DFT results

α-cristobalite SiO2(101) surface with 4.9 single silanol groups per nm², band of the antisymmetric deformation of CH3 bonded to C (4 modes per cell) at the reacting site after the step O-H* + Ru(EtCp)(dmpd) → O-Ru(dmpd)* + EtCpH (dmpd = 2,4-dimethylpentadienyl), slab model with a cell area of 1.6 nm²
functional: rev-vdW-DF2
remark: such values missed their lab check in r2SCAN+rVV10; the product may have lower forms
harmonic wavenumber (intensity-weighted mean): 1427 cm-1